Task: estimate the HSE06 on r2SCAN+rVV10 geometries result for the SWSe/SeWS bilayer of Janus WSSe in the AbA BcB configuration (at +4% biaxial strain, sites lettered from the bottom, anions in capitals) (remark: not checked against measurements).
Answer: splitting between the two highest valence bands at K 54 meV and V_top − V_bottom (mean electrostatic potential at each layer's atoms) -45.5 mV

Task: estimate the r2SCAN result for an In atom (bonded to 5 O; 2.78 Å from the defect) at an O vacancy holding one H (charge -1; as H on metal; the missing O was bonded to 1 In and 2 Ga; nearest metals Ga at 1.5 Å, In at 1.6 Å, Ga at 2.3 Å, Ga at 3.3 Å and In at 3.4 Å) in amorphous In-Ga oxide (In:Ga = 1:2) (remark: not checked against measurements; a learned potential made the glass; metals trap two of the electrons, and in HSE06 such forms are almost never as stable as charge +1; without the cell's charged background, about 0.2 eV higher per unit of positive charge; with the core hole its sign may differ).
Answer: initial-state In 1s binding energy relative to the average for indium in the defect-free film -0.15 eV and initial-state contribution to the In 1s binding energy shift, referenced to the same atom with no defect present -0.03 eV